{"compound": "Sc substituting for Al at the metastable form of the coincidence interface of Al3Sc(111) with N-terminated wurtzite AlN(000-1)", "system": "one antisite atom per 1.16 nm², matched at 4:13 surface cells, rotated by 13.9°, AlN strained by 3.2% and 3.2%", "method": "r2SCAN", "remark": "not checked against measurements; an idealized interface, with no sites tried inside the AlN; the clean interface may be only metastable; the fracture surfaces are metastable; the conductor would break within itself first; includes a transfer of charge that parted faces wouldn't have", "free-surface segregation energy from a substitutional site in bulk Al3Sc (negative if bound) (antisite atom on the AlN fracture surface) [eV]": -6.32}
{"compound": "Ti substituting for Sc at the coincidence interface of Al3Sc(111) with Ti(0001)", "system": "one solute atom per 0.87 nm², matched at 1:4 surface cells, rotated by 0°, Ti strained by -1.6% and -1.6%", "method": "r2SCAN", "remark": "not checked against measurements; an idealized interface, with no sites tried inside the Ti; the conductor would break within itself first", "free-surface segregation energy from a substitutional site in bulk Al3Sc (negative if bound) (solute on the Al3Sc fracture surface) [eV]": -0.23}